| Formula | Symmetry | System | Functional | Remark | Result |
|---|---|---|---|---|---|
| sapphire (Al2O3) | - | N_O–C_O pair, charge 0, spin 1/2, about C1 symmetry, nucleus: N with 1 C at 1.54 Å and 3 Al at 1.84 to 1.95 Å, part of the defect, 1.54 Å from the atom with the most spin | DD-PBE0 on HSE06 geometries | - | ¹⁴N Fermi contact hyperfine constant 1.04 MHz; ¹⁴N anisotropic hyperfine constant b (A∥ = a + 2b) 4.75 MHz; e²Qq/h (¹⁴N) 4.18 MHz; site spin magnetisation (Voronoi-cell integration) 0.075 electrons |
| gaseous Hacac | - | name: acetylacetone (enol) | PBE0-D3(BJ)//ωB97X-D3(BJ) | not checked against measurements; more diffuse functions might bind the anion more; the ion is at best metastable | anion vertical detachment energy 0.12 eV |
| clean (110) surface of NiAl | - | C atom (bonded to 2 H, C and Ga; C-C 1.52 Å, C-Ga 1.99 Å) of intact adsorbed GaEt3, adsorbed at a surface density of 1.08 × 10¹⁴ per cm² | PBEsol ΔSCF on r2SCAN+rVV10 geometries | not checked against measurements; at best metastable, as a reacted form is lower | core-level C 1s binding-energy shift (relative to C bonded to 2 H, C and Ga in gaseous GaEt3, after adding the adsorbate-free surface's work function) -1.15 eV |
| monoclinic HfO2 | - | Cr_Hf, charge -2, spin 2, about C1 symmetry, nucleus: Hf with 7 O at 2.04 to 2.28 Å, 3.48 Å from the atom with the most spin, mean of 2 alike | r2SCAN on HSE06 geometries | hardly checked against measurements for such a metal; the isotropic part lacks core polarization | isotropic hyperfine coupling constant of ¹⁷⁷Hf 1.59 MHz; b(¹⁷⁷Hf) in A∥ = a + 2b 0.09 MHz |
| the aqueous cleavage of the Si-Si bond of Si(OH)3-SiH3 (a cluster model of silicon) by HF with H3O⁺ | - | 3 further explicit waters, etchant at 1 mol/L, its parts already together, associative path | ωB97M-V/SMD//B3LYP-D4 | this method missed its lab check | ΔG‡ component at 25 °C from the electronic energy in vacuum 125.6 kJ mol⁻¹; continuum solvation term of the activation Gibbs energy ΔG‡ at 25 °C -104.0 kJ mol⁻¹; zero-point energy contribution to the Gibbs free energy of activation at 25 °C 18.4 kJ mol⁻¹; thermal correction to ΔH‡ at 25 °C (ZPE not included) -1.1 kJ mol⁻¹; ΔG‡ − ΔH‡ at 25 °C (entropic term, −TΔS‡) 55.3 kJ mol⁻¹ |
| model native oxide of Cu: Cu2O(100), bridging OH coverage 5.6 per nm² | - | reaction [C2H5O]* + MoCl5 → Cl* + [C2H5O]MoCl4 at a full inhibitor layer of ethanol (bound by EtOH + OH* → C2H5O* + H2O; 5.6 per nm²), less one molecule per cell,, in-plane cell area 1.43 nm² | HSE06-D3(BJ)//r2SCAN+rVV10 | not checked against measurements; other bonds change too | ΔE_rxn (separated reactants → separated products) -0.98 eV |
| ZnCu | Pm-3m | slip by [001] on (100) | DFT-r2SCAN | - | magnitude of the slip vector 2.918 Å |
| reaction Ni(dmap)* → Ni(CH3N(CH2)CH2CH(CH3)O)* + H* on Ni-terminated δ-Ni2Si(100) (axes b < a < c) | - | dmap: 1-dimethylamino-2-propoxide | rev-vdW-DF2 | this method puts whole depositions too far uphill | ΔrE for separately adsorbed species 0.55 eV |
| bare monoclinic ZrO2(-111) | - | recoil ejection of O from the surface, kick along the outward normal to the O atom, which has 3 O-Zr bonds to the surface and lies 0.45 Å below the highest atom, 1.33 nm² cell at 0 K, one trajectory after a recoil of 10.53 eV | r2SCAN molecular dynamics | - | local moment μ_O (within atomic spheres, t = 4.86 fs) 0.00 μB; local moment μ_O (within atomic spheres, t = 10.25 fs) 0.00 μB; local moment μ_O (within atomic spheres, t = 15.64 fs) 0.00 μB; local moment μ_O (within atomic spheres, t = 23.83 fs) 0.98 μB; local moment μ_O (within atomic spheres, t = 33.71 fs) 1.08 μB; local moment μ_O (within atomic spheres, t = 43.21 fs) 1.17 μB |
| gaseous AsOF2 | - | name: difluorooxoarsenic | binary-encounter-Bethe (BEB) theory on Hartree-Fock orbitals with an ωB97M-V threshold | not checked against measurements; its ionization threshold is unsure | total electron impact ionisation cross-section at 200 eV 5.10 Å²; total electron impact ionisation cross-section at 500 eV 3.31 Å²; total electron impact ionisation cross-section at 1000 eV 2.09 Å² |
| ZB Al0.67Sc0.33N containing 8.33% gallium (cation basis) | - | zero stress, one Al28Sc16Ga4N48 special quasirandom structure (SQS) | r2SCAN+rVV10 | - | a lattice parameter 4.541 Å |
| ZB InP | - | Bi_In, Δμi = 0 for all elements, relative to the elemental phases | r2SCAN+rVV10 with HSE06 band edges | not checked against measurements | defect formation enthalpy with the Fermi energy at midgap 2.06 eV; favoured charge state with the Fermi energy at the middle of the band gap 1 e |
| w-Ga0.75Sc0.25N with mutually compensating cation and nitrogen vacancies (2.08% and 2.08% of the respective sublattices) | - | zero stress, single Ga35Sc12N47 SQS, monodomain state | DFT-r2SCAN | not checked against measurements | piezoelectric constant e33 1.32 C m⁻²; piezoelectric constant e31 -0.36 C m⁻²; piezoelectric constant e15 -0.23 C m⁻²; piezoelectric stress constant e31,f of a clamped thin film -0.89 C m⁻² |
| the reaction Mo((CH3)3CN)2Cl2(g) + 1/2 N2H4(g) → Mo(s) + 2 CH3C(CH2)CH3(g) + H2(g) + 3/2 N2(g) + 2 HCl(g) | - | - | rev-vdW-DF2 | this method missed its lab check, putting depositions too far uphill | reaction energy (electronic) 2.84 eV; reaction Gibbs energy at 200 °C with all gaseous species at partial pressures of 1 bar -1.26 eV; reaction Gibbs energy at 300 °C with all gaseous species at partial pressures of 1 bar -1.98 eV; reaction Gibbs energy at 400 °C with all gaseous species at partial pressures of 1 bar -2.70 eV |
| polar orthorhombic (Pca21) ZrO2 with Sc on 3.12% of the cation sites and Nb on 3.12% of the cation sites | - | zero external stress, one Zr30ScNbO64 SQS supercell, one domain, index 1 for the long axis and 3 for the polar axis, pointing along P relative to fluorite | DFT (LDA) | not checked against measurements | piezoelectric coefficient d33 -3.4 pm/V; piezoelectric coefficient d31 -1.0 pm/V; piezoelectric coefficient d32 -2.9 pm/V; piezoelectric coefficient d15 -2.2 pm/V; piezoelectric coefficient d24 9.1 pm/V; piezoelectric strain coefficient d33,f of a laterally clamped film, along c -4.73 pm/V |
| interstitial Cl in a non-crystalline In-Ga-Zn mixed oxide (In:Ga:Zn = 3:2:1 by moles of metal) | - | site where it relaxes to chloride at q = -1, with a Cl–Zn bond of 2.29 Å and a Cl–Ga bond of 2.57 Å, Fermi level at the CBM, referenced to ½Cl2 | DFT-r2SCAN | a learned potential made the glass; not checked against measurements; one site in one model | formation energy in charge state -1 0.06 eV |